With HSE, we obtain for Na2SnF6 in P42/mnm a volume of 15 Å³ per atom.